Calculated properties

When a (101)-oriented surface of In5ZnMg4 (#123) (9.4 Å thick layer) is calculated with DFT-PBEsol, the WF is 3.88 eV. When a (010)-oriented surface of VTi2Si2Ge (#65) (12.8 Å thick layer) is calculated with DFT-HSE06, the WF is 3.78 eV.